{"formula": "amorphous HfO2 surface at a coverage of 6.7 F atoms per nm²", "case": "surface Hf atom (bonded to 4 O and 2 F, and to O of the adsorbate; 3.3 Å below the adsorbate-free surface's top heavy atom) beside intact adsorbed hexafluoroacetylacetone (enol), adsorbate coverage of 0.84 per nm²", "xc": "HSE06 ΔSCF on r2SCAN+rVV10 geometries", "remark": "its lab check passed, but had no case like this; one small patch, and a learned potential made the glass; the surface is metastable, as it has a lower form; its calibration, in a metal, may not carry over; a bond of the surface opens; less sure for a transition metal in a compound", "Hf 4f7/2 binding energy (referenced to the vacuum level of the adsorbate-free surface, calibrated to one measured line) [eV]": 22.84}